Calculated properties

1. monoclinic zirconium(IV) oxide, Sc–Nb defect pair (Sc_{Zr}–Nb_{Zr}), charge -1, spin 1/2, about C1 symmetry, nucleus: Zr with 7 O at 2.06 to 2.27 Å, 3.32 Å from the atom with the most spin: HSE site spin magnetisation (Voronoi-cell integration) 0.000 electrons, s-orbital spin population in the atom's PAW sphere 0.001 electrons
2. gaseous WF2Cl, name: chlorodifluorotungsten: binary-encounter-Bethe (BEB) theory on G0W0 levels//ωB97X-D3(BJ) (remark: not checked against measurements) k_ion (Maxwellian electrons, kBT = 2 eV) 2.9e-16 m³/s, k_ion (Maxwellian electrons, kBT = 3 eV) 2.2e-15 m³/s, k_ion (Maxwellian electrons, kBT = 5 eV) 1.4e-14 m³/s, k_ion (Maxwellian electrons, kBT = 10 eV) 7.1e-14 m³/s
3. fluorinated monoclinic HfO2(-111), with 18.3 F per nm², surface F atom (bonded to Hf, and to Zr of the adsorbate; 0.1 Å below the adsorbate-free surface's top heavy atom) beside intact adsorbed ZrCl4, coverage 0.76 per nm²: PBEsol ΔSCF on r2SCAN+rVV10 geometries (remark: its lab check passed, but had no case like this; the surface is metastable, as it has a lower form; partly dissociated, with a bond stretched by over 18%) binding energy Eb of the fluorine 1s level with respect to the vacuum level of the surface without adsorbates (calibrated to one measured line) 692.26 eV
4. a shorted capacitor of polar (Pca21) Hf0.5Zr0.5O2 (001) between Ta-ended TaC(111) electrodes, 8 cation planes thick, ordered alloy, rock-salt TaC strained to fit the film, abrupt single-domain model, polarization counted from cubic fluorite, polarized from bottom to top, with one O moved from the film's outermost layer into the electrode at the bottom interface, one per 79 Å², neutral cell, planes counted from the interface that the polarization points away from: r2SCAN+rVV10 (remark: not checked against measurements) defect-induced band shift in cation layer 7 with respect to the Fermi level 0.06 eV, defect-induced band shift in cation layer 8 with respect to the Fermi level 0.01 eV
5. diamond cubic Si (Fd-3m), In on Si's site next to Pt on Si's site, charge 0, spin 1/2, about Cs symmetry, nucleus: Pt with 3 Si at 2.32 to 2.34 Å and 1 In at 2.63 Å, part of the defect, 2.34 Å from the atom with the most spin: HSE (remark: transition-metal guests' couplings missed their lab check; much of the isotropic part may be the PAW potential's error; the orbital term is left out, and may be large) ¹⁹⁵Pt hyperfine A-tensor eigenvalue closest to zero 233 MHz, principal component of A(¹⁹⁵Pt) with the middle absolute value -539 MHz, largest-magnitude principal ¹⁹⁵Pt HFCC -602 MHz, core contribution to the ¹⁹⁵Pt Fermi-contact term (A1c) -73.2 MHz
6. N_O near the SiO2/GaN heterointerface on the polar faces, 2.0 Å into the amorphous SiO2 from interface 2, the N face, (000-1), of GaN against SiO2, at a site bonded to 1 Ga + 1 Si, Fermi level at the VBM of GaN, against N2 molecules and O2 molecules: HISS (remark: one site in one model; not checked against measurements) E_f (q = +2) 2.53 eV, E_f (q = +1) 3.56 eV, E_f (q = 0) 5.21 eV, E_f (q = -1) 7.49 eV
7. θ-aluminum(III) oxide (#12), substitutional F on the O site (F_{O}), 3-fold Al-coordinated O site, mean distance 1.79 Å, total magnetic moment 0 μB for q = +1 and 1 μB for q = 0, metastable configuration for q = +1: r²SCAN (remark: one charge is never the lowest (negative U); such values missed their lab check) structural relaxation energy of the q = +1 state from the atomic positions of the q = 0 state 2.69 eV, HR factor, q = +1, starting at the q = 0 geometry 56, effective vibrational energy ħΩ of the charge +1 state along the +1/0 configuration coordinate 45 meV, effective vibrational energy ħΩ of the charge 0 state along the +1/0 configuration coordinate 53 meV, photoluminescence linewidth at 0 K for recombination of a valence-band hole with the defect in charge state 0 0.88 eV
8. the reaction H2O* → OH* + H* on Si-terminated PtSi(011) (axes b < a < c) precovered with 7.6 O per nm², 1.58 nm² cell: optB88-vdW//rev-vdW-DF2 (remark: the same calculation in rev-vdW-DF2 missed its lab check on clean surfaces' barriers; the surface itself rearranges; the layer rearranges into a lower form than its reference; the layer has a lower arrangement that the search missed; counts from the reactant's rearranged layer; may include a further rebuilding of the surface) activation energy (Ea) relative to the adsorbed reactant state 0.65 eV
9. La-doped antipolar orthorhombic Pbca HfO2 with 6.25% La on the cation sites and 1.56% charge-compensating O vacancies on the O sites, -1% biaxial strain relative to the polar phase's (111) plane, lowest-energy orientation for this phase, one Hf30La2O63 SQS cell: GGA-PBEsol (remark: not checked against measurements) relative energy (polar Pca2_1 film = 0) -7.9 meV per formula unit
10. hexagonal lanthanum sesquioxide, O–Zr defect pair (O_{i}–Zr_{La}), charge +2, spin 1/2, about C1 symmetry, nucleus: O with 4 La at 2.37 to 2.40 Å, 2.76 Å from the atom with the most spin: DD-PBE0 on HSE06 geometries ¹⁷O Fermi contact term -5.59 MHz, ¹⁷O dipolar hyperfine coupling T (A∥ = a_iso + 2T) -6.23 MHz, ¹⁷O CQ -0.42 MHz, site spin magnetisation (Voronoi-cell integration) 0.035 electrons
11. β-gallium sesquioxide, S–Be defect pair (S_{O}–Be_{Ga}), charge 0, spin 1/2, on the Ga site with 4 O at a mean 1.84 Å and the O site with 3 Ga at a mean 1.91 Å, about Cs symmetry, nucleus: Ga with 5 O at 1.93 to 2.11 Å and 1 S at 2.32 Å, 2.32 Å from the atom with the most spin, mean of 2 alike: r2SCAN on HSE06 geometries (remark: this charge is never the stable one; the isotropic part lacks core polarization; in a test radical the isotropic part was over 25% off the all-electron value) isotropic hf interaction constant a of ⁶⁹Ga -54.2 MHz, axial hyperfine coupling constant b of ⁶⁹Ga (with A∥ = a + 2b) -1.16 MHz
12. CF2 adsorbate on Pt(111): RPBE//rev-vdW-DF2 (remark: the same calculation in rev-vdW-DF2 missed its lab check) formation energy w.r.t. HF(g) + CH4(g) + H2(g) 2.65 eV
13. layered hexagonal (held flat) Al0.67Sc0.33N with Zn on 8.33% of the cation sites and O on 8.33% of the anion sites, stress-free, one quasi-random Al28Sc16Zn4N44O4 cell: DFT-LDA (remark: not checked against measurements) ΔE relative to wurtzite 49.8 meV per formula unit
14. cubic diindium trioxide, vacancy–Ga defect pair (Vac_{In}–Ga_{In}), charge-state-specific ground-state geometry: HSE (remark: the supercell may bias an open shell's anisotropy; not checked against measurements) formation energy change ΔE_form of the defect in charge state 0 for a -1.5% hydrostatic change in cell volume -99 meV, formation energy change ΔE_form of the defect in charge state 0 for a +1.5% hydrostatic change in cell volume 76 meV, change in defect formation energy at -2% biaxial strain in the (001) plane, most favorable orientation, charge state 0 -217 meV, change in defect formation energy at +2% biaxial strain in the (001) plane, most favorable orientation, charge state 0 15 meV, change in defect formation energy at -1% strain under uniaxial stress along [110] for charge state 0, most favorable orientation -74 meV, change in defect formation energy at +1% strain under uniaxial stress along [110] for charge state 0, most favorable orientation -29 meV
15. cubic boron monoarsenide, As vacancy defect (Vac_{As}), net magnetization 1 μB (q = 0), 0 μB (q = -1): DD-r2SCAN (remark: the same atoms are lower as another defect; the spin is unsure; may be a broken-symmetry spin state) (-/0) charge transition level above the VBM 0.95 eV, (-/0) charge transition level below the CBM 0.93 eV
16. Cl elimination from adsorbed SiCl4 to adsorbed SiCl3 on Si-terminated TaSi2(10-12) already carrying 7.9 Cl/nm², lateral cell area: 1.53 nm²: rev-vdW-DF2 (remark: this method missed its lab check on clean surfaces' barriers; the surface itself rearranges; the layer rearranges into a lower form than its reference; the layer has a lower arrangement that the search missed; the barrier may be too high, as the path starts above the reactants' lowest state; counts from the reactant's rearranged layer; the top may be too high, as its layer is in a higher form than the reactant's; may include a further rebuilding of the surface; DFT didn't follow the whole path) activation energy (Ea) relative to the adsorbed reactant state 2.15 eV